Crystal, System, Theory, Remark, Initial-state Zn 1s binding energy relative to the average for zinc in the defect-free film [eV], Initial-state ΔBE(Zn 1s) vs. the same atom without the defect [eV]
a-InGaZnO (In:Ga:Zn = 1:3:2), "Zn atom (bonded to 4 O; 2.92 Å from the defect) at an O vacancy (charge +2; the missing O was bonded to 1 In and 2 Ga; nearest metals Ga at 2.4 Å, In at 2.5 Å, Ga at 2.5 Å, Zn at 2.9 Å and Zn at 3.3 Å)", DFT (r2SCAN), "not checked against measurements; a learned potential made the glass; without the cell's charged background, about 0.2 eV higher per unit of positive charge; with the core hole its sign may differ", -0.25, 0.14
a-InGaZnO (In:Ga:Zn = 1:3:6), "Zn atom (bonded to 4 O; 3.77 Å from the defect) at an O vacancy holding one H (charge +1; as H on metal; the missing O was bonded to 1 Ga and 3 Zn; nearest metals Ga at 1.7 Å, Zn at 2.0 Å, Zn at 2.1 Å, Zn at 2.6 Å and Zn at 3.4 Å)", DFT (r2SCAN), "not checked against measurements; a learned potential made the glass; without the cell's charged background, about 0.2 eV higher per unit of positive charge; with the core hole its sign may differ", 0.12, 0.10
non-crystalline Ga-Zn oxide of metal composition Ga:Zn = 1:2, "Zn atom (bonded to 4 O; 3.25 Å from the defect) at an O vacancy holding one H (charge +1; as H on metal; the missing O was bonded to 1 Ga and 3 Zn; nearest metals Zn at 1.7 Å, Zn at 2.3 Å, Zn at 2.5 Å, Zn at 2.6 Å and Ga at 3.3 Å)", DFT (r2SCAN), "not checked against measurements; a learned potential made the glass; includes a lasting rearrangement of the glass; without the cell's charged background, about 0.2 eV higher per unit of positive charge; with the core hole its sign may differ", -0.15, 0.28
non-crystalline In-Zn oxide of metal composition In:Zn = 1:5, "Zn atom (neighbours O at 1.90, 1.92, 1.95 and 2.33 Å; nearest metal Zn at 2.81 Å; 2.64 Å from the defect) at an O vacancy (charge +2; the missing O was bonded to 2 In and 2 Zn; nearest metals In at 2.4 Å, In at 2.5 Å, Zn at 2.6 Å, Zn at 2.6 Å and Zn at 3.4 Å)", DFT (r2SCAN), "not checked against measurements; a learned potential made the glass; without the cell's charged background, about 0.2 eV higher per unit of positive charge; with the core hole its sign may differ", 0.44, 0.62
reduced-density amorphous InGaZnO4 (ρ = 5.24 g cm⁻³), "Zn atom (bonded to 4 O; 2.46 Å from the defect) at an O vacancy with one H 4.2 Å away (charge -1; as H on metal; the missing O was bonded to 2 In and 1 Zn; the metals nearest to the vacant site are In at 1.6 Å, In at 1.8 Å, Zn at 2.2 Å, Zn at 2.6 Å and In at 3.4 Å)", DFT (r2SCAN), "not checked against measurements; a learned potential made the glass; metals trap two of the electrons, and in HSE06 such forms are almost never as stable as charge +1; without the cell's charged background, about 0.2 eV higher per unit of positive charge; with the core hole its sign may differ", -0.05, 0.34
amorphous In-Ga-Zn oxide (In:Ga:Zn = 1:2:1), "Zn atom (bonded to 3 O; to 4 O without the defect; 1.81 Å from the defect) at an O vacancy (charge 0; the missing O was bonded to 2 Ga and 2 Zn; nearest metals Ga at 1.3 Å, Zn at 1.8 Å, Zn at 2.0 Å, Ga at 2.4 Å and Ga at 3.2 Å)", DFT (r2SCAN), not checked against measurements; a learned potential made the glass; includes a lasting rearrangement of the glass; with the core hole its sign may differ, 0.96, 0.53
a-InGaZnO (In:Ga:Zn = 2:1:3), "Zn atom (bonded to 5 O; 3.28 Å from the defect) at an O vacancy holding one H (charge -1; as H on metal; the missing O was bonded to 2 In and 1 Ga; nearest metals In at 1.9 Å, Ga at 1.9 Å, In at 2.4 Å, Zn at 2.6 Å and Zn at 3.3 Å)", DFT (r2SCAN), "not checked against measurements; a learned potential made the glass; it may ionize in a larger cell; metals trap two of the electrons, and in HSE06 such forms are almost never as stable as charge +1; without the cell's charged background, about 0.2 eV higher per unit of positive charge; with the core hole its sign may differ", -0.41, 0.16
amorphous In-Zn oxide (In:Zn = 1:3), "Zn atom (bonded to 4 O; 3.82 Å from the defect) at an O vacancy (charge 0; the missing O was bonded to 2 In and 2 Zn; nearest metals In at 1.5 Å, In at 2.0 Å, Zn at 2.5 Å, Zn at 2.9 Å and Zn at 3.0 Å)", DFT (r2SCAN), not checked against measurements; a learned potential made the glass; includes a lasting rearrangement of the glass; with the core hole its sign may differ, -0.05, 0.12